Compound, Space group, Case, Method, Result
Sc3Ru2Pt, "P4/mmm, tetragonal", "(110) facet, 9.1 Å film", DFT-PBEsol, D(E) averaged from about 0.2 eV below to about 0.2 eV above EF 0.805 states/eV per atom
Pd3Te2, "Ibam, orthorhombic", "(010) facet, 10.9 Å film", PBEsol+DMFT, calculated energy band gap 0.00 eV
NiAs-type vanadium monosulfide, "P63/mmc, hexagonal", -, WC, D(E) averaged from about 0.4 eV below to about 0.4 eV above EF 0.799 states/eV per atom
potassium metaantimonate, "Fd-3m, cubic", -, LDA+U, calculated widest gap in the density of states around EF 1.123 eV; calculated E_gap (HOMO-LUMO) 1.123 eV